Simulation summary

We ran ωB97X-D3(BJ) on gaseous N2O (name: nitrous oxide) and found that its N-N distance is 1.116 Å, its N-O bond length is 1.181 Å and its N-N-O angle is 180 degrees. We ran r²SCAN on the complex formed by two interstitial nitrogen atoms in copper (#225) (108-site supercell) and found that its N-N distance (in the most stable configuration found) is 3.71 Å. We ran ωB97X-D3(BJ) on the gas-phase oxidative addition Rh(acac) + N2H4 → Rh(acac)(NH2)2 (acac: acetylacetonate) and found that its N-N distance (broken bond, in the product) is 2.71 Å, its N-N Mayer bond order (broken bond, in the product) is 0.00, its Rh-N distance (new bond in the product) is 1.88 Å, its Rh-N Mayer bond order (new bond in the product) is 1.13 and its Hirshfeld charge on the Rh in the product is 0.42 e. We ran ωB97X-D3(BJ) on an intermediate in the gas-phase formation of Pt(CH<sub>3</sub>)<sub>2</sub>(NH<sub>2</sub>)<sub>2</sub> from Pt(CH<sub>3</sub>)<sub>2</sub> and N<sub>2</sub>H<sub>4</sub> via oxidative addition (singlet, with both the old and the new bonds) and found that its N-N distance (bond that the reaction breaks) is 1.44 Å, its N-N Mayer bond order (bond that the reaction breaks) is 0.99, its Pt-N distance (bond that the reaction forms) is 2.27 Å and its Pt-N Mayer bond order (bond that the reaction forms) is 0.21.